Relaxed structures from a DFT study of CH2CH2OH adsorbed on Ru(0001) precovered with 0.6 cymene per nm²

They can include metastable forms and reference structures, such as a clean host or a free molecule. Learned potentials proposed many of the starting structures, and made any amorphous part.

A slab (C12H19ORu100), relaxed in rev-vdW-DF2 with the first 50 atoms held:
132
Lattice="13.5531 0 0 -6.7765 11.7373 0 0 0 25" pbc="T T F"
Ru 0 1.565 6
Ru 2.711 1.565 6
Ru 5.421 1.565 6
Ru 8.132 1.565 6
Ru 10.842 1.565 6
Ru -1.355 3.912 6
Ru 1.355 3.912 6
Ru 4.066 3.912 6
Ru 6.777 3.912 6
Ru 9.487 3.912 6
Ru -2.711 6.26 6
Ru 0 6.26 6
Ru 2.711 6.26 6
Ru 5.421 6.26 6
Ru 8.132 6.26 6
Ru -4.066 8.607 6
Ru -1.355 8.607 6
Ru 1.355 8.607 6
Ru 4.066 8.607 6
Ru 6.776 8.607 6
Ru -5.421 10.955 6
Ru -2.711 10.955 6
Ru 0 10.955 6
Ru 2.711 10.955 6
Ru 5.421 10.955 6
Ru 1.355 0.782 8.138
Ru 4.066 0.782 8.138
Ru 6.777 0.782 8.138
Ru 9.487 0.782 8.138
Ru 12.198 0.782 8.138
Ru 0 3.13 8.138
Ru 2.711 3.13 8.138
Ru 5.421 3.13 8.138
Ru 8.132 3.13 8.138
Ru 10.843 3.13 8.138
Ru -1.355 5.477 8.138
Ru 1.355 5.477 8.138
Ru 4.066 5.477 8.138
Ru 6.777 5.477 8.138
Ru 9.487 5.477 8.138
Ru -2.711 7.825 8.138
Ru 0 7.825 8.138
Ru 2.711 7.825 8.138
Ru 5.421 7.825 8.138
Ru 8.132 7.825 8.138
Ru -4.066 10.172 8.138
Ru -1.355 10.172 8.138
Ru 1.355 10.172 8.138
Ru 4.066 10.172 8.138
Ru 6.777 10.172 8.138
Ru 0 1.565 10.265
Ru 2.715 1.565 10.281
Ru 5.422 1.565 10.265
Ru 8.13 1.567 10.277
Ru 10.85 1.564 10.286
Ru -1.353 3.915 10.28
Ru 1.359 3.914 10.279
Ru 4.068 3.914 10.272
Ru 6.773 3.912 10.271
Ru 9.481 3.923 10.287
Ru -2.707 6.263 10.27
Ru -0.005 6.26 10.276
Ru 2.713 6.261 10.264
Ru 5.42 6.257 10.268
Ru 8.132 6.258 10.27
Ru -4.063 8.609 10.278
Ru -1.359 8.61 10.254
Ru 1.354 8.609 10.275
Ru 4.064 8.602 10.281
Ru 6.771 8.607 10.279
Ru -2.706 10.948 10.283
Ru -5.421 10.955 10.276
Ru 0 10.956 10.274
Ru 2.716 10.959 10.277
Ru 5.425 10.956 10.266
Ru 1.378 0.782 12.331
Ru 4.056 0.807 12.336
Ru 6.776 0.821 12.336
Ru 9.453 0.79 12.323
Ru 2.716 3.129 12.341
Ru 5.422 3.124 12.342
Ru 8.105 3.124 12.335
Ru 0.037 3.152 12.326
Ru -1.329 5.452 12.347
Ru 1.391 5.45 12.331
Ru 4.066 5.479 12.341
Ru 6.764 5.466 12.333
Ru 9.445 5.464 12.335
Ru 2.742 7.81 12.333
Ru 5.411 7.822 12.337
Ru 8.085 7.818 12.333
Ru 4.075 10.142 12.325
Ru -4.111 10.195 12.347
Ru 1.406 10.197 12.343
Ru 6.778 10.16 12.329
Ru 12.194 0.783 12.389
Ru 10.839 3.136 12.361
Ru -2.768 7.813 12.435
Ru 0.026 7.816 12.357
Ru -1.35 10.194 12.395
C -1.384 7.071 14.353
C 12.017 0.839 14.54
C -0.192 7.896 14.5
C -2.821 9.046 14.476
O 10.871 3.05 14.594
H 9.628 5.833 14.647
H -1.25 5.996 14.588
C -2.715 7.611 14.573
H 8.054 7.892 14.575
C -0.346 9.327 14.62
C -1.649 9.907 14.562
H 1.744 10.005 14.603
H 10.01 2.605 14.754
H -3.777 9.511 14.755
H 11.151 0.23 14.864
H 12.921 0.333 14.923
H 0.699 7.438 14.941
H -0.689 2.796 14.96
H -1.789 10.909 14.978
C 11.944 2.216 15.153
C 0.796 10.126 15.182
H 0.563 11.196 15.238
C -3.748 6.74 15.285
C 8.464 7.428 15.502
H 7.709 6.706 15.843
H 11.77 2.188 16.246
H 8.541 8.235 16.249
H 1.041 9.752 16.194
H -2.302 5.614 16.5
C -3.2 6.233 16.63
H 9.594 5.623 17.142
H -2.944 7.082 17.284

A slab (C12H19ORu100), relaxed in rev-vdW-DF2 with the first 50 atoms held:
132
Lattice="13.5531 0 0 -6.7765 11.7373 0 0 0 25" pbc="T T F"
Ru 0 1.565 6
Ru 2.711 1.565 6
Ru 5.421 1.565 6
Ru 8.132 1.565 6
Ru 10.842 1.565 6
Ru -1.355 3.912 6
Ru 1.355 3.912 6
Ru 4.066 3.912 6
Ru 6.777 3.912 6
Ru 9.487 3.912 6
Ru -2.711 6.26 6
Ru 0 6.26 6
Ru 2.711 6.26 6
Ru 5.421 6.26 6
Ru 8.132 6.26 6
Ru -4.066 8.607 6
Ru -1.355 8.607 6
Ru 1.355 8.607 6
Ru 4.066 8.607 6
Ru 6.776 8.607 6
Ru -5.421 10.955 6
Ru -2.711 10.955 6
Ru 0 10.955 6
Ru 2.711 10.955 6
Ru 5.421 10.955 6
Ru 1.355 0.782 8.138
Ru 4.066 0.782 8.138
Ru 6.777 0.782 8.138
Ru 9.487 0.782 8.138
Ru 12.198 0.782 8.138
Ru 0 3.13 8.138
Ru 2.711 3.13 8.138
Ru 5.421 3.13 8.138
Ru 8.132 3.13 8.138
Ru 10.843 3.13 8.138
Ru -1.355 5.477 8.138
Ru 1.355 5.477 8.138
Ru 4.066 5.477 8.138
Ru 6.777 5.477 8.138
Ru 9.487 5.477 8.138
Ru -2.711 7.825 8.138
Ru 0 7.825 8.138
Ru 2.711 7.825 8.138
Ru 5.421 7.825 8.138
Ru 8.132 7.825 8.138
Ru -4.066 10.172 8.138
Ru -1.355 10.172 8.138
Ru 1.355 10.172 8.138
Ru 4.066 10.172 8.138
Ru 6.777 10.172 8.138
Ru -2.712 6.259 10.25
Ru 0.001 1.568 10.277
Ru 2.716 1.564 10.27
Ru 5.415 1.567 10.27
Ru 8.131 1.569 10.276
Ru 10.844 1.56 10.279
Ru -1.354 3.913 10.279
Ru 1.354 3.912 10.271
Ru 4.068 3.911 10.273
Ru 6.776 3.907 10.267
Ru 9.485 3.913 10.277
Ru -0.002 6.261 10.27
Ru 2.709 6.251 10.28
Ru 5.419 6.258 10.277
Ru 8.137 6.26 10.277
Ru -4.066 8.605 10.276
Ru -1.354 8.602 10.278
Ru 1.353 8.605 10.281
Ru 4.063 8.614 10.285
Ru 6.774 8.608 10.277
Ru -5.415 10.954 10.282
Ru -2.713 10.958 10.263
Ru -0.006 10.955 10.281
Ru 2.711 10.956 10.267
Ru 5.422 10.957 10.267
Ru 1.355 0.786 12.34
Ru 4.068 0.788 12.339
Ru 6.779 0.784 12.34
Ru 9.461 0.779 12.325
Ru 12.225 0.779 12.327
Ru 0.042 3.107 12.332
Ru 2.709 3.128 12.341
Ru 5.424 3.131 12.343
Ru 8.091 3.107 12.33
Ru 1.385 5.445 12.329
Ru 4.077 5.453 12.336
Ru 6.74 5.468 12.336
Ru 0.018 7.848 12.346
Ru 5.45 7.794 12.326
Ru -4.079 10.21 12.334
Ru -1.347 10.213 12.33
Ru 1.318 10.195 12.324
Ru 6.804 10.183 12.328
Ru 10.845 3.081 12.368
Ru -1.32 5.46 12.367
Ru 9.455 5.46 12.368
Ru 2.706 7.815 12.361
Ru -2.71 7.871 12.405
Ru 8.088 7.852 12.352
Ru 4.071 10.168 12.389
H 10.839 2.656 14.204
C -1.48 7.048 14.41
C -3.924 7.078 14.416
C -1.48 5.6 14.526
C 9.595 5.63 14.528
C -2.694 7.823 14.547
C 4.09 10.012 14.543
C -2.729 4.881 14.605
O 2.769 7.899 14.59
H -0.538 7.553 14.687
H 8.7 7.606 14.692
H 3.579 7.375 14.772
H -0.58 5.145 14.939
H 8.683 5.197 14.937
H 5.055 9.59 14.878
H 4.05 11.051 14.916
H -1.782 9.728 15.033
H 1.974 9.741 14.954
C 10.808 3.434 15.074
H -3.563 9.743 15.05
H 8.631 3.142 15.163
C 2.941 9.245 15.151
H -0.581 3.115 15.279
C -2.675 9.133 15.291
C 9.523 3.031 15.802
C -1.503 3.031 15.874
H 9.581 1.97 16.085
H 11.963 1.977 16.178
H 3.049 9.109 16.244
H -2.666 8.955 16.382
H 9.386 3.631 16.716
H -1.404 3.649 16.781

A slab (C12H19ORu100), relaxed in rev-vdW-DF2 with the first 50 atoms held:
132
Lattice="13.5531 0 0 -6.7765 11.7373 0 0 0 25" pbc="T T F"
Ru 0 1.565 6
Ru 2.711 1.565 6
Ru 5.421 1.565 6
Ru 8.132 1.565 6
Ru 10.842 1.565 6
Ru -1.355 3.912 6
Ru 1.355 3.912 6
Ru 4.066 3.912 6
Ru 6.777 3.912 6
Ru 9.487 3.912 6
Ru -2.711 6.26 6
Ru 0 6.26 6
Ru 2.711 6.26 6
Ru 5.421 6.26 6
Ru 8.132 6.26 6
Ru -4.066 8.607 6
Ru -1.355 8.607 6
Ru 1.355 8.607 6
Ru 4.066 8.607 6
Ru 6.776 8.607 6
Ru -5.421 10.955 6
Ru -2.711 10.955 6
Ru 0 10.955 6
Ru 2.711 10.955 6
Ru 5.421 10.955 6
Ru 1.355 0.782 8.138
Ru 4.066 0.782 8.138
Ru 6.777 0.782 8.138
Ru 9.487 0.782 8.138
Ru 12.198 0.782 8.138
Ru 0 3.13 8.138
Ru 2.711 3.13 8.138
Ru 5.421 3.13 8.138
Ru 8.132 3.13 8.138
Ru 10.843 3.13 8.138
Ru -1.355 5.477 8.138
Ru 1.355 5.477 8.138
Ru 4.066 5.477 8.138
Ru 6.777 5.477 8.138
Ru 9.487 5.477 8.138
Ru -2.711 7.825 8.138
Ru 0 7.825 8.138
Ru 2.711 7.825 8.138
Ru 5.421 7.825 8.138
Ru 8.132 7.825 8.138
Ru -4.066 10.172 8.138
Ru -1.355 10.172 8.138
Ru 1.355 10.172 8.138
Ru 4.066 10.172 8.138
Ru 6.777 10.172 8.138
Ru 0 1.56 10.284
Ru 2.711 1.561 10.279
Ru 5.423 1.561 10.281
Ru 8.123 1.566 10.266
Ru 10.839 1.551 10.263
Ru -1.357 3.911 10.27
Ru 1.358 3.913 10.265
Ru 4.063 3.911 10.271
Ru 6.776 3.913 10.273
Ru 9.486 3.917 10.257
Ru -2.716 6.265 10.283
Ru 0.009 6.256 10.282
Ru 2.712 6.256 10.261
Ru 5.423 6.261 10.281
Ru 8.126 6.266 10.272
Ru -4.065 8.614 10.27
Ru -1.36 8.605 10.269
Ru 1.351 8.601 10.267
Ru 4.069 8.612 10.283
Ru 6.779 8.609 10.27
Ru -5.42 10.952 10.273
Ru -2.717 10.954 10.271
Ru -0.001 10.963 10.277
Ru 2.711 10.967 10.278
Ru 5.421 10.954 10.279
Ru 1.352 0.782 12.343
Ru 4.073 0.786 12.342
Ru 0.029 3.108 12.318
Ru 2.718 3.104 12.334
Ru 5.387 3.149 12.333
Ru 10.847 3.122 12.338
Ru 4.086 5.477 12.329
Ru 6.749 5.497 12.328
Ru 9.469 5.524 12.334
Ru 2.738 7.823 12.317
Ru 5.434 7.821 12.342
Ru 8.127 7.833 12.337
Ru -2.719 7.851 12.33
Ru -0.027 7.855 12.319
Ru 1.343 10.116 12.327
Ru 4.077 10.126 12.338
Ru -4.063 10.171 12.343
Ru -1.361 10.163 12.339
Ru 6.779 10.17 12.341
Ru 6.736 0.754 12.352
Ru 12.248 0.762 12.355
Ru 8.107 3.155 12.406
Ru -1.337 5.486 12.357
Ru 1.366 5.489 12.382
Ru 9.476 0.72 12.475
C 8.273 1.147 14.449
C 10.68 1.507 14.383
C 8.05 2.589 14.543
C 10.51 2.951 14.462
C 1.296 5.665 14.532
C 9.592 0.583 14.615
H 11.696 1.129 14.61
C 9.158 3.48 14.579
O -1.189 5.59 14.596
H 9.583 5.636 14.598
H 1.314 9.947 14.592
H 7.413 0.513 14.716
H -1.196 6.567 14.698
H 1.414 6.72 14.843
H 3.837 10.437 14.75
H 11.304 3.53 14.939
H 2.18 5.122 14.91
H 7.093 2.925 14.951
H 0.012 3.981 14.987
C 8.998 4.862 15.152
C 0.063 5.071 15.162
H 7.949 5.183 15.175
C 3.093 11.015 15.353
C 1.858 10.146 15.543
H 2.141 9.162 15.946
H 9.409 4.886 16.179
H 1.137 10.612 16.235
H 0.004 5.257 16.253
H 11.473 0.104 16.612
C 3.743 11.305 16.717
H 3.942 10.363 17.248
H 9.848 0.179 17.341

A slab (C12H19ORu100), relaxed in rev-vdW-DF2 with the first 50 atoms held:
132
Lattice="13.5531 0 0 -6.7765 11.7373 0 0 0 25" pbc="T T F"
Ru 0 1.565 6
Ru 2.711 1.565 6
Ru 5.421 1.565 6
Ru 8.132 1.565 6
Ru 10.842 1.565 6
Ru -1.355 3.912 6
Ru 1.355 3.912 6
Ru 4.066 3.912 6
Ru 6.777 3.912 6
Ru 9.487 3.912 6
Ru -2.711 6.26 6
Ru 0 6.26 6
Ru 2.711 6.26 6
Ru 5.421 6.26 6
Ru 8.132 6.26 6
Ru -4.066 8.607 6
Ru -1.355 8.607 6
Ru 1.355 8.607 6
Ru 4.066 8.607 6
Ru 6.776 8.607 6
Ru -5.421 10.955 6
Ru -2.711 10.955 6
Ru 0 10.955 6
Ru 2.711 10.955 6
Ru 5.421 10.955 6
Ru 1.355 0.782 8.138
Ru 4.066 0.782 8.138
Ru 6.777 0.782 8.138
Ru 9.487 0.782 8.138
Ru 12.198 0.782 8.138
Ru 0 3.13 8.138
Ru 2.711 3.13 8.138
Ru 5.421 3.13 8.138
Ru 8.132 3.13 8.138
Ru 10.843 3.13 8.138
Ru -1.355 5.477 8.138
Ru 1.355 5.477 8.138
Ru 4.066 5.477 8.138
Ru 6.777 5.477 8.138
Ru 9.487 5.477 8.138
Ru -2.711 7.825 8.138
Ru 0 7.825 8.138
Ru 2.711 7.825 8.138
Ru 5.421 7.825 8.138
Ru 8.132 7.825 8.138
Ru -4.066 10.172 8.138
Ru -1.355 10.172 8.138
Ru 1.355 10.172 8.138
Ru 4.066 10.172 8.138
Ru 6.777 10.172 8.138
Ru 5.419 6.262 10.249
Ru -0.003 1.567 10.272
Ru 2.706 1.565 10.281
Ru 5.424 1.565 10.275
Ru 8.132 1.569 10.269
Ru 10.849 1.565 10.277
Ru -1.353 3.908 10.269
Ru 1.349 3.916 10.267
Ru 4.069 3.915 10.279
Ru 6.775 3.913 10.269
Ru 9.487 3.914 10.267
Ru -2.713 6.257 10.279
Ru 0.001 6.261 10.277
Ru 2.71 6.257 10.279
Ru 8.128 6.263 10.277
Ru -4.067 8.607 10.28
Ru -1.36 8.597 10.279
Ru 1.349 8.611 10.285
Ru 4.07 8.609 10.278
Ru 6.777 8.603 10.277
Ru -5.423 10.956 10.276
Ru -2.715 10.955 10.274
Ru 0.001 10.968 10.281
Ru 2.71 10.957 10.27
Ru 5.418 10.956 10.267
Ru 1.357 0.78 12.342
Ru 4.031 0.81 12.327
Ru 9.515 0.789 12.331
Ru 12.196 0.776 12.344
Ru 0 3.131 12.341
Ru 2.681 3.107 12.33
Ru 5.412 3.099 12.344
Ru 8.174 3.115 12.322
Ru 10.847 3.13 12.337
Ru -1.354 5.475 12.342
Ru 1.315 5.453 12.332
Ru 9.526 5.462 12.332
Ru -2.722 7.802 12.338
Ru -0.017 7.796 12.328
Ru -4.096 10.171 12.334
Ru 1.377 10.178 12.322
Ru 4.067 10.218 12.33
Ru 6.786 10.209 12.332
Ru 6.783 0.776 12.395
Ru 4.037 5.455 12.366
Ru 6.817 5.451 12.41
Ru 2.67 7.847 12.366
Ru 8.178 7.848 12.359
Ru 5.424 7.862 12.366
Ru -1.357 10.166 12.352
H 2.295 8.054 14.202
C 5.511 4.802 14.411
C 6.722 6.924 14.413
C 6.787 0.559 14.548
C 4.245 5.506 14.528
C 5.474 7.658 14.525
C 6.778 5.486 14.551
C 4.222 6.945 14.608
O -1.264 10.245 14.566
H 5.492 3.735 14.691
H 7.635 7.48 14.689
H -2.103 9.818 14.841
H 7.715 0.059 14.877
H 4.648 0.397 14.893
H 3.409 4.939 14.937
H 5.538 8.665 14.936
H 6.819 1.586 14.953
H 8.011 3.772 15.044
H 8.876 5.325 15.064
C 2.965 7.663 15.074
C -1.188 11.595 15.131
H 1.621 5.93 15.208
H 3.778 9.698 15.228
C 7.913 4.841 15.302
C 1.982 6.765 15.829
C 3.24 8.958 15.842
H 1.097 7.353 16.114
H 2.284 9.417 16.135
H -1.117 11.467 16.229
H 7.747 4.919 16.392
H 2.444 6.36 16.743
H 3.825 8.757 16.754
